Calculated properties

When the (110) facet of sphalerite-type cadmium telluride (9.2 Å thick layer) is calculated with PET-OMat-S (machine-learned potential), the surface energy is 0.2 J/m2.
When a substitutional germanium impurity at the silicon site in willemite-II silicon nitride (1 out of 12) is calculated with DFT-LDA, the calculated widest gap near the Fermi level is 3.583 eV and the calculated gap between filled and empty levels is 3.583 eV. When undoped Si3N4 (amorphous) is measured, the band gap is 5.0 eV (approximate value).
When HfZr2SnO8 (P-42m) is calculated with vdW-DF, the mean electron mass is 0.93 m_e.
We ran DFT (PBE) on the (100) facet of TaNbN (P4/nmm) (7.9 Å thick layer) and found that its surface energy is 2.4 J/m2.
We ran HSE06@PBE on the (11-20) facet of ordered ZnSe0.5Te0.5 (P3m1) (8.3 Å thick layer) and found that its calculated band gap is 2.8 eV. As measured, bulk ZnSe0.5Te0.5 (alloy, F-43m) has a band gap of 2.12 eV.
We ran DFT (PBEsol) on a neutral tungsten vacancy in HfW2NbO8 (P2/m) (supercell size: 24 atoms) and found that its mean outward shift of the defect site's first shell of neighbours is 0.121 Å and its largest shift of a host atom is 0.300 Å.
When the (001) facet of FeCo2 (Cmcm) (4.1 Å thick layer) is calculated with DFT (PBEsol), the net moment is 2.0 μB/atom.
We ran DFT-LDA on a 2D form of MnZnBr4 (P2/m) (1-layer-thick film) and found that its electron affinity is 4.9 eV.
When ZnCd2Se2Te (P3m1) is calculated with r2SCAN meta-GGA, the lattice constant a is 4.334 Å, the lattice constant c is 10.61 Å, the density is 5.539 g/cm³, the mean distance to the nearest neighbour is 2.587 Å and the shortest distance between two atoms is 2.449 Å.
We ran PBE0@PBE on a 2D form of Hf3Se5S (P31m) (1-layer-thick film) and found that its calculated band gap is 2.2 eV.
We ran HSE03 on silver bifluoride (R-3m) and found that its calculated smallest direct gap is 3.259 eV.
When the (100) surface of Sr2ZrTiO6 (I4/m) (5.6 Å film) is calculated with DFT (PBE), the electron affinity is 1.7 eV.
When the (001) surface of monoclinic ZrO2 (P21/c) (5.3 Å film) is calculated with DFT-LDA (remark: doubtful: the cells may differ in a second way, such as a distortion that only some of them made, so their differences needn't come from the stated change), the electron affinity is 3.7 eV. In experiments on ZrO2 (phase not stated), the electron affinity is 2.5 eV.
We ran PET-OMAD-S (machine-learned potential) on a neutral tungsten vacancy in NbWSe2Te2 (P-6m2) (24-site supercell, all Δμ = 0 relative to the elemental phases) (remark: doubtful: it includes the strain energy of another functional's geometry) and found that its defect formation energy is 2.3 eV.
When a neutral phosphorus-on-aluminum antisite (next to 1 As and 3 P) in Ga2AlPAs2 (Pm) (24-site supercell, all Δμ = 0 relative to the elemental phases) is calculated with SevenNet-l3i5 (machine-learned potential), the defect formation energy is 2.4 eV.
When the (001) facet of clausthalite (lead selenide) (12.2 Å thick layer) is calculated with DFT-LDA, the electron affinity is 3.9 eV. In the lab, PbSe (Fm-3m) shows an electron affinity of 4.2 eV.